| crystal | space group | method | remark | result |
|---|---|---|---|---|
| double perovskite LiLa2IrO6 | - | r2SCAN meta-GGA | the magnetic order is undecided | largest atomic magnetic moment 0.83 μ_B; net magnetization 0.19 T; min(E_non-FM) − EFM -2 meV per magnetic atom |
| Ga14AlCrO24 | P1 | r2SCAN meta-GGA | the magnetic order is undecided | largest atomic magnetic moment 2.41 μ_B; net magnetization 0.08 T; min(E_non-FM) − EFM 0.0 meV per magnetic atom |
| La11V12O36 | P1 | r2SCAN+U | - | largest atomic magnetic moment 1.48 μ_B; net magnetization 0.00 T; min(E_non-FM) − EFM -10 meV per magnetic atom |
| VRu4Si3 | Im-3m | r2SCAN meta-GGA | the magnetic order is undecided | largest atomic magnetic moment 1.00 μ_B; net magnetization 0.12 T; abs(P(EF)) 100 %; min(E_non-FM) − EFM 1 meV per magnetic atom |
| Bi7Ga16ReS32 | I4 | r2SCAN meta-GGA | the magnetic order is undecided | largest atomic magnetic moment 1.26 μ_B; net magnetization 0.02 T; min(E_non-FM) − EFM 0.0 meV per magnetic atom |
| U2O2Te | I4/mmm | r2SCAN meta-GGA | the magnetic order is undecided | largest atomic magnetic moment 2.27 μ_B; net magnetization 0.68 T; min(E_non-FM) − EFM 1 meV per magnetic atom |
| LaWO4 | P2/c | r2SCAN+U | - | largest atomic magnetic moment 0.37 μ_B; net magnetization 0.00 T; min(E_non-FM) − EFM -9 meV per magnetic atom |
| CeHCl2 | P63/mmc | r2SCAN+rVV10 | the magnetic order is undecided | largest atomic magnetic moment 0.92 μ_B; net magnetization 0.00 T |